r2SCAN meta-GGA run on amorphous indium zinc oxide with an atomic In:Zn ratio of 1:3, O atom (neighbours In at 2.06 Å (which has 6 O), In at 2.07 Å (6 O), In at 2.08 Å (6 O); 3.86 Å from the defect) at an O vacancy holding one H (charge -1; as H on metal; the missing O was bonded to 1 In and 3 Zn; nearest metals Zn at 1.9 Å, Zn at 2.1 Å, Zn at 2.1 Å, In at 2.2 Å and Zn at 3.1 Å) (remark: not checked against measurements; a learned potential made the glass; it may ionize in a larger cell; metals trap two of the electrons, and in HSE06 such forms are almost never as stable as charge +1; without the cell's charged background, about 0.2 eV higher per unit of positive charge; with the core hole its sign may differ) finished: initial-state O 1s binding energy relative to the average for oxygen in the defect-free film = -0.62 eV, initial-state chemical shift of the O 1s XPS binding energy from the same atom's defect-free value = -0.64 eV